Sr2IrO3 in Immm was studied in r2SCAN, where its free-carrier plasma energy without interband screening equals 3.36 eV, its lowest of the three principal unscreened plasma energies equals 0.11 eV, its lowest plasmon energy equals 2.74 eV, its interband transition threshold equals 5.36 eV, its transparency bandwidth above the plasmon resonance equals 2.62 eV and its solar absorptance α_s (opaque) equals 60 %.
orthorhombic Sr3In3Al2 in Cmcm was studied in r2SCAN, where its free-carrier plasma energy without interband screening equals 2.58 eV, its lowest of the three principal unscreened plasma energies equals 1.73 eV, its lowest plasmon energy equals 11.14 eV, its solar absorptance α_s (opaque) equals 44 %, its T_vis of a 10 nm film equals 19 % and its width of the photon-energy range with hyperbolic dispersion equals 0.00 eV.
Within r2SCAN, orthorhombic YPt2Sn in Cmcm is found to have a free-carrier plasma energy without interband screening of 3.87 eV, a lowest of the three principal unscreened plasma energies of 3.00 eV, a lowest plasmon energy of 13.07 eV, a plasmonic quality factor −ε_1/ε_2 at 633 nm of 0.05, a solar absorptance α_s (opaque) of 45 % and a T_vis of a 10 nm film of 29 %.
cubic Ca3Ni4Sn4 in I-43m was studied in r2SCAN, where its free-carrier plasma energy without interband screening equals 2.70 eV, its lowest plasmon energy equals 12.83 eV, its plasmonic quality factor −ε_1/ε_2 at 633 nm equals 0.07, its solar absorptance α_s (opaque) equals 46 %, its T_vis of a 10 nm film equals 30 % and its mean imaginary part of the interband dielectric function from 800 to 2500 nm equals 31.
trigonal Hf3NbSn2C2 in P3m1 was studied in r2SCAN, where its free-carrier plasma energy without interband screening equals 4.66 eV, its lowest of the three principal unscreened plasma energies equals 3.00 eV, its lowest plasmon energy equals 18.12 eV, its solar absorptance α_s (opaque) equals 45 %, its T_vis of a 10 nm film equals 28 % and its width of the photon-energy range with hyperbolic dispersion equals 0.00 eV.
Within r2SCAN, monoclinic Ag3GeSe2S2 in C2 is found to have a free-carrier plasma energy without interband screening of 2.26 eV, a lowest of the three principal unscreened plasma energies of 2.15 eV, a lowest plasmon energy of 14.89 eV, a solar absorptance α_s (opaque) of 74 %, a T_vis of a 10 nm film of 73 % and a width of the photon-energy range with hyperbolic dispersion of 0.00 eV.
Within r2SCAN, Mg5Pt6Cu in Immm is found to have a free-carrier plasma energy without interband screening of 6.33 eV, a lowest of the three principal unscreened plasma energies of 5.94 eV, a lowest plasmon energy of 16.31 eV, a plasmonic quality factor −ε_1/ε_2 at 633 nm of 0.43, a solar absorptance α_s (opaque) of 33 % and a T_vis of a 10 nm film of 27 %.
Within r2SCAN, SrNiCuIn in R3m is found to have a free-carrier plasma energy without interband screening of 5.34 eV, a lowest of the three principal unscreened plasma energies of 3.07 eV, a lowest plasmon energy of 10.86 eV, a plasmonic quality factor −ε_1/ε_2 at 633 nm of 0.48, a solar absorptance α_s (opaque) of 39 % and a T_vis of a 10 nm film of 45 %.
rhombohedral Sr2Pd6Si in R-3m was studied in r2SCAN, where its free-carrier plasma energy without interband screening equals 3.39 eV, its lowest of the three principal unscreened plasma energies equals 3.32 eV, its plasmonic quality factor −ε_1/ε_2 at 633 nm equals 0.12, its solar absorptance α_s (opaque) equals 47 %, its T_vis of a 10 nm film equals 29 % and its width of the photon-energy range with hyperbolic dispersion equals 0.00 eV.
CuSn4 in I4/mmm was studied in r2SCAN, where its free-carrier plasma energy without interband screening equals 8.56 eV, its lowest plasmon energy equals 13.54 eV, its plasmonic quality factor −ε_1/ε_2 at 633 nm equals 2.1, its solar absorptance α_s (opaque) equals 13 %, its T_vis of a 10 nm film equals 20 % and its width of the photon-energy range with hyperbolic dispersion equals 0.00 eV.
rhombohedral ZrNi3 in R-3m was studied in r2SCAN, where its free-carrier plasma energy without interband screening equals 2.38 eV, its lowest of the three principal unscreened plasma energies equals 2.23 eV, its lowest plasmon energy equals 9.81 eV, its solar absorptance α_s (opaque) equals 40 %, its T_vis of a 10 nm film equals 10 % and its width of the photon-energy range with hyperbolic dispersion equals 0.00 eV.
Within r2SCAN, orthorhombic HoPtGe in Pnma is found to have a free-carrier plasma energy without interband screening of 4.17 eV, a lowest of the three principal unscreened plasma energies of 3.68 eV, a lowest plasmon energy of 16.33 eV, a solar absorptance α_s (opaque) of 49 %, a T_vis of a 10 nm film of 34 % and a width of the photon-energy range with hyperbolic dispersion of 0.00 eV.
tetragonal Ta4MnFe3 in P4/mmm was studied in r2SCAN, where its free-carrier plasma energy without interband screening equals 4.34 eV, its lowest of the three principal unscreened plasma energies equals 3.46 eV, its lowest plasmon energy equals 21.19 eV, its solar absorptance α_s (opaque) equals 43 %, its T_vis of a 10 nm film equals 15 % and its width of the photon-energy range with hyperbolic dispersion equals 0.00 eV.
Within r2SCAN, hexagonal La3IrGa3Ge2 in P-62m is found to have a free-carrier plasma energy without interband screening of 2.57 eV, a lowest of the three principal unscreened plasma energies of 2.28 eV, a lowest plasmon energy of 13.93 eV, a solar absorptance α_s (opaque) of 48 %, a T_vis of a 10 nm film of 18 % and a width of the photon-energy range with hyperbolic dispersion of 0.00 eV.
tetragonal LaNiCuSn2 in P4/nmm was studied in r2SCAN, where its free-carrier plasma energy without interband screening equals 4.32 eV, its lowest of the three principal unscreened plasma energies equals 3.36 eV, its lowest plasmon energy equals 13.02 eV, its plasmonic quality factor −ε_1/ε_2 at 633 nm equals 0.27, its solar absorptance α_s (opaque) equals 42 % and its T_vis of a 10 nm film equals 33 %.
Within r2SCAN, monoclinic Au2Ga in P21/m is found to have a free-carrier plasma energy without interband screening of 6.85 eV, a lowest of the three principal unscreened plasma energies of 6.56 eV, a plasmonic quality factor −ε_1/ε_2 at 633 nm of 0.53, a solar absorptance α_s (opaque) of 27 %, a T_vis of a 10 nm film of 22 % and a width of the photon-energy range with hyperbolic dispersion of 0.00 eV.
ZnGa6Sn in P-1 was studied in r2SCAN, where its free-carrier plasma energy without interband screening equals 9.70 eV, its lowest of the three principal unscreened plasma energies equals 8.52 eV, its lowest plasmon energy equals 13.53 eV, its plasmonic quality factor −ε_1/ε_2 at 633 nm equals 0.77, its solar absorptance α_s (opaque) equals 16 % and its T_vis of a 10 nm film equals 9 %.
rhombohedral CaPd4GaSn2 in R-3m was studied in r2SCAN, where its free-carrier plasma energy without interband screening equals 6.02 eV, its lowest of the three principal unscreened plasma energies equals 4.69 eV, its lowest plasmon energy equals 11.98 eV, its plasmonic quality factor −ε_1/ε_2 at 633 nm equals 0.53, its solar absorptance α_s (opaque) equals 34 % and its T_vis of a 10 nm film equals 39 %.
Within r2SCAN, orthorhombic Mo2OsB2 in Pnnm is found to have a free-carrier plasma energy without interband screening of 3.83 eV, a lowest of the three principal unscreened plasma energies of 3.23 eV, a plasmonic quality factor −ε_1/ε_2 at 633 nm of 0.09, a solar absorptance α_s (opaque) of 36 %, a T_vis of a 10 nm film of 16 % and a width of the photon-energy range with hyperbolic dispersion of 0.00 eV.
Within r2SCAN, Ba2CaMg9 in R-3m is found to have a free-carrier plasma energy without interband screening of 3.62 eV, a lowest of the three principal unscreened plasma energies of 3.40 eV, a lowest plasmon energy of 9.31 eV, a plasmonic quality factor −ε_1/ε_2 at 633 nm of 0.82, a solar absorptance α_s (opaque) of 27 % and a T_vis of a 10 nm film of 33 %.
tetragonal Pd6CuAg in P4/mmm was studied in r2SCAN, where its free-carrier plasma energy without interband screening equals 6.23 eV, its lowest of the three principal unscreened plasma energies equals 6.11 eV, its lowest plasmon energy equals 7.47 eV, its plasmonic quality factor −ε_1/ε_2 at 633 nm equals 0.70, its solar absorptance α_s (opaque) equals 28 % and its T_vis of a 10 nm film equals 25 %.
Within r2SCAN, ScAu2Zn2 in I4/mmm is found to have a free-carrier plasma energy without interband screening of 6.37 eV, a lowest of the three principal unscreened plasma energies of 5.02 eV, a lowest plasmon energy of 10.60 eV, a plasmonic quality factor −ε_1/ε_2 at 633 nm of 0.64, a solar absorptance α_s (opaque) of 33 % and a T_vis of a 10 nm film of 32 %.
Within r2SCAN, tetragonal ScFe2Ge2 in I4/mmm is found to have a free-carrier plasma energy without interband screening of 3.78 eV, a lowest of the three principal unscreened plasma energies of 3.69 eV, a lowest plasmon energy of 17.36 eV, a plasmonic quality factor −ε_1/ε_2 at 633 nm of 0.08, a solar absorptance α_s (opaque) of 46 % and a T_vis of a 10 nm film of 30 %.
HoRh4B4 in P42/nmc was studied in r2SCAN, where its free-carrier plasma energy without interband screening equals 3.74 eV, its lowest of the three principal unscreened plasma energies equals 3.21 eV, its plasmonic quality factor −ε_1/ε_2 at 633 nm equals 0.03, its solar absorptance α_s (opaque) equals 44 %, its T_vis of a 10 nm film equals 24 % and its mean imaginary part of the interband dielectric function from 800 to 2500 nm equals 32.
Within r2SCAN, Sr3Pd8Cu in R3m is found to have a free-carrier plasma energy without interband screening of 2.97 eV, a lowest of the three principal unscreened plasma energies of 2.70 eV, a lowest plasmon energy of 9.25 eV, a plasmonic quality factor −ε_1/ε_2 at 633 nm of 0.27, a solar absorptance α_s (opaque) of 43 % and a T_vis of a 10 nm film of 31 %.
Within r2SCAN, hexagonal Cu5Ga in P-62m is found to have a free-carrier plasma energy without interband screening of 8.00 eV, a lowest of the three principal unscreened plasma energies of 7.48 eV, a lowest plasmon energy of 13.07 eV, a plasmonic quality factor −ε_1/ε_2 at 633 nm of 2.2, a solar absorptance α_s (opaque) of 22 % and a T_vis of a 10 nm film of 37 %.
orthorhombic Fe2IrSi in Immm was studied in r2SCAN, where its free-carrier plasma energy without interband screening equals 5.46 eV, its lowest of the three principal unscreened plasma energies equals 4.30 eV, its lowest plasmon energy equals 21.21 eV, its solar absorptance α_s (opaque) equals 44 %, its T_vis of a 10 nm film equals 25 % and its width of the photon-energy range with hyperbolic dispersion equals 0.00 eV.
Ni7GeSi2 in I4/mmm was studied in r2SCAN, where its free-carrier plasma energy without interband screening equals 4.39 eV, its lowest of the three principal unscreened plasma energies equals 4.18 eV, its lowest plasmon energy equals 18.56 eV, its plasmonic quality factor −ε_1/ε_2 at 633 nm equals 0.51, its solar absorptance α_s (opaque) equals 37 % and its T_vis of a 10 nm film equals 28 %.
Within r2SCAN, tetragonal Rh5AgGa4 in P4/mmm is found to have a free-carrier plasma energy without interband screening of 4.37 eV, a lowest of the three principal unscreened plasma energies of 3.47 eV, a lowest plasmon energy of 13.34 eV, a solar absorptance α_s (opaque) of 44 %, a T_vis of a 10 nm film of 27 % and a width of the photon-energy range with hyperbolic dispersion of 0.00 eV.
tetragonal Ca2Ni3PdAs4 in P-4m2 was studied in r2SCAN, where its free-carrier plasma energy without interband screening equals 3.87 eV, its lowest of the three principal unscreened plasma energies equals 3.34 eV, its lowest plasmon energy equals 16.04 eV, its plasmonic quality factor −ε_1/ε_2 at 633 nm equals 0.69, its solar absorptance α_s (opaque) equals 41 % and its T_vis of a 10 nm film equals 47 %.
Within r2SCAN, orthorhombic Sc5Rh6Sn in Immm is found to have a free-carrier plasma energy without interband screening of 3.15 eV, a lowest of the three principal unscreened plasma energies of 3.06 eV, a lowest plasmon energy of 12.45 eV, a plasmonic quality factor −ε_1/ε_2 at 633 nm of 0.23, a solar absorptance α_s (opaque) of 46 % and a T_vis of a 10 nm film of 40 %.
Within r2SCAN, orthorhombic NiGa3 in Pnma is found to have a free-carrier plasma energy without interband screening of 5.80 eV, a lowest of the three principal unscreened plasma energies of 5.48 eV, a lowest plasmon energy of 14.93 eV, a plasmonic quality factor −ε_1/ε_2 at 633 nm of 0.18, a solar absorptance α_s (opaque) of 34 % and a T_vis of a 10 nm film of 14 %.